compound, symmetry, case, theory, remark, ionization potential [eV]
NaUP3O11, P21/c, "(010) surface, outermost layer Na (out of NaO), subsurface O (out of NaO), 2 O, O, O, P, PO, O, U, PO, 2 O, O, O, 2 O, PO, U, O, PO, P, O, O, 2 O, NaO, NaO and 2 O, from the bulk band edges", DFT (r2SCAN), -, 6.92
SrNiF6, R-3m, "(10-10) surface, outermost layer F (out of 3 F), subsurface 2 F (out of 3 F) and SrNi, from the bulk band edges", r²SCAN+U, -, 9.87
platinum(II) sulfide, P42/m, "(101) surface, outermost layer Pt, subsurface 2 S, from the bulk band edges", hybrid DFT (HSE06), -, 5.91
CuGeF6, P-1, "(111) surface, outermost layer F, subsurface 2 F, from the bulk band edges", DFT (r2SCAN), -, 8.14
Cu2CdGeTe2Se2, C2, "(100) surface, ending in half a plane of Cu over TeSe, from the bulk band edges", hybrid DFT (HSE06), -, 5.02
alluaudite-like Na3In2(PO4)3, -, "(010) surface, outermost layer half a plane of Na2O4, subsurface Na, from the bulk band edges", DFT (r2SCAN), -, 7.15
InV2O6, P-1, "(010) surface, ending in O over V, from the bulk band edges", r²SCAN+U, -, 5.56
BiNiO3, P-1, "(112) surface, ending in O over O and 2 O, from the bulk band edges", hybrid DFT (HSE06), -, 6.79
Ba3Ca2Si2N6, C2/c, "(110) surface, outermost layer N, subsurface Ba, from the bulk band edges", hybrid DFT (HSE06), -, 2.56
Ba3SnP3, P21/c, "(100) surface, outermost layer Ba, subsurface SnP, from the bulk band edges", hybrid DFT (HSE06), -, 3.20
KTlO2, R-3m, "(10-11) surface, outermost layer half a plane of K, subsurface O, from the bulk band edges", DFT (r2SCAN), -, 4.10
SrSi2B2O8, Pnma, "(001) surface, outermost layer 2 O, subsurface SrB2O, from the bulk band edges", DFT (r2SCAN), -, 7.29
HgCd2Te3, Cc, "(101) surface, outermost layer HgCd2Te3, subsurface HgCd2Te3, from the bulk band edges", r²SCAN+rVV10, -, 5.36
ordered AgAlSe1.5S0.5, C2, "(20-1) surface, outermost layer Ag, subsurface S, from the bulk band edges", hybrid DFT (HSE06), -, 6.27
SrMg2Sb2, P-3m1, "(10-11) surface, outermost layer Mg, subsurface Sb, from the bulk band edges", r²SCAN+rVV10, -, 3.93
NaPr2IrO6, P21/c, "(010) surface, outermost layer O, subsurface O and Pr, from the bulk band edges", DFT (r2SCAN), 4f levels left out, 4.43
pyrochlore Nd2Pt2O7, -, "(331) surface, outermost layer 2 O, subsurface O, from the bulk band edges", DFT (r2SCAN), 4f levels left out, 5.45
AlH2P3O10·2H2O, P2/c, "(100) surface, outermost layer H, subsurface half a plane of O, H, H, half a plane of O and P, from the bulk band edges", r²SCAN+rVV10, -, 6.99
C12H12Br3N2Sb, P-1, "(-111) surface, outermost layer H (out of CH2), subsurface H, half a plane of H, half a plane of H, CH (out of CH2) and C, from the bulk band edges", r²SCAN+rVV10, -, 5.45
Mg2ZnN2, I4/mmm, "(211) surface, outermost layer Mg, subsurface N, from the bulk band edges", DFT (r2SCAN), -, 4.16
Ba3InCl3F6, P63/m, "(10-10) surface, outermost layer Cl, subsurface Ba and 2 F, from the bulk band edges", DFT (r2SCAN), -, 6.90
La2TeS2, P-3m1, "(01-11) surface, outermost layer S, subsurface La, from the bulk band edges", r²SCAN+rVV10, -, 5.45
potassium hydrogen cyanamide, P212121, "(011) surface, outermost layer H, subsurface NH, from the bulk band edges", hybrid DFT (HSE06), -, 5.61
RbSn2Br5, I4/mcm, "(101) surface, outermost layer half a plane of Br, subsurface Br and Sn, from the bulk band edges", r²SCAN+rVV10, -, 6.39